Computed values

When an unsupported (101) nanosheet comprising 6 cationic layers of orthorhombic Pca21-Hf0.5Zr0.5O2 (P along c, Hf and Zr ordered on alternate planes, F⁻ adsorption on the positive side and F-for-O substitution on the negative side, 1 of each per 37 Å²) is calculated with HSE06 on r²SCAN+rVV10 geometries (remark: not checked against measurements; the k-mesh can miss a band edge), the bulk-referenced electron affinity (positive polarization face) is 2.40 eV and the electron affinity (EA) based on the bulk conduction band edge, on the face with negative polarisation charge is 2.69 eV.

When a defect pair of interstitial F and F replacing O in monoclinic HfO2 (most stable configuration of each charge state) is calculated with DD-r²SCAN (remark: not checked against measurements), the (1−/0) defect level above the top of the valence band is 6.19 eV, the shift per unit pressure of the (0/-1) defect level measured from the valence band edge, ET − EV is 25 meV/GPa and the pressure derivative of the (0/-1) level depth below the conduction-band minimum is -18 meV/GPa.

We ran LAK + Boltzmann transport with a constant relaxation time on θ-Ni2Si in P63/mmc, hexagonal (r2SCAN-relaxed structure) (remark: the same calculation in r2SCAN missed its lab check on Hall coefficients for a constant mean free path; the lattice has imaginary phonons at 295 K in one or more functionals) and found that its low-field Hall coefficient R0 for H ∥ a at T = 295 K is 0.378 ×10⁻¹⁰ m³/C, its weak-field ordinary Hall constant at 295 K for a c-axis field (positive if hole-like) is 2.03 ×10⁻¹⁰ m³/C and its direction-averaged ordinary low-field Hall coefficient RH at 295 K (negative for electrons) is 0.928 ×10⁻¹⁰ m³/C.

We ran DFT-r2SCAN on F-decorated O vacancy near the interface of amorphous Al2O3 on amorphous InGaZn4O7 (z = 2.2 Å into amorphous InGaZn4O7, with z = 0 at interface 1) (remark: one site in one model; a lower structure may be missing; not checked against measurements) and found that its binding energy Eb referenced to an isolated F atom, positive for a bound state, for the Fermi level at the valence band maximum of amorphous InGaZn4O7 is 5.00 eV and its fluorine binding energy (positive when bound, relative to the free atom) for a midgap Fermi level in amorphous InGaZn4O7 is 5.66 eV.

We ran PBE0-D3(BJ)//ωB97X-D3(BJ) on the gas-phase dissociation As(NMe2)3 → As(NMe2)2 + NMe2 (remark: not checked against measurements) and found that its bond cleavage energy at 0 K is 2.31 eV.

When Al3Zr4 in P6/mmm, hexagonal is calculated with DFT-HSE06 (remark: not checked against measurements), the (ρ₀λ)_a, constant mean free path is 26.5 ×10⁻¹⁶ Ω m², the c-axis ρ₀λ figure of merit in the constant-mean-free-path approximation is 12.5 ×10⁻¹⁶ Ω m² and the ρλ averaged over directions at constant λ is 19.3 ×10⁻¹⁶ Ω m².

When PbPdLa in P-62m, hexagonal (r2SCAN-relaxed structure) is calculated with DFT-r2SCAN, the G/A (ballistic) across (0001) is 0.233 ×10¹⁵ S/m², the G/A (ballistic) across (10-10) is 0.130 ×10¹⁵ S/m², the G/A (ballistic) across (11-20) is 0.130 ×10¹⁵ S/m² and the G/A (ballistic) across (10-11) is 0.224 ×10¹⁵ S/m².

When the dissociation of IrOBr into IrO and Br in the gas phase is calculated with ωB97M-V//ωB97X-D3(BJ) (remark: not checked against measurements; unsure, as CCSD(T) disagrees; a ground state's spin is unsure), the bond cleavage energy at 0 K is 3.31 eV.